Calculations on a Si atom (bonded to 4 N at 1.71 to 1.84 Å; 3.1 Å from the defect's centre; 6.9 Å into the amorphous Si3N4 from the other interface) at an N vacancy (charge -2; spin moment 1 μB; 4.6 Å into the amorphous Si3N4 from the interface) in a stack of SiO2 on Si3N4 with PBEsol ΔSCF on HSE06 geometries (remark: atoms' shifts narrowly missed their lab check; one small model of the interface; atoms move off their sites; the frozen core made Si's shifts 12% too large in test molecules) yield a Si 2p initial-state shift with respect to the average binding energy in the interior of the amorphous Si3N4 without the defect of -0.66 eV and a screening contribution to the Si 2p binding-energy shift with respect to the average inside the a-Si3N4 without the defect of -0.07 eV.
Calculations on a Si atom (bonded to 4 Si at 2.31 to 2.36 Å; 2.4 Å from the defect's centre; 4.8 Å into the Si from the interface) at a Si vacancy (charge +1; spin moment 1 μB; 3.4 Å into the Si from the interface) in a stack of SiO2 on (001) silicon (model 3) with PBEsol ΔSCF on HSE06 geometries (remark: atoms' shifts narrowly missed their lab check; one small model of the interface; atoms move off their sites; the defect has rebonded away from its first site; the frozen core made Si's shifts 12% too large in test molecules) yield a Si 2p binding energy shift due to initial-state effects, relative to the line averaged over the silicon interior before the defect is introduced of 0.07 eV and a final-state relaxation part of the Si 2p chemical shift vs. the average line inside defect-free silicon of -0.01 eV.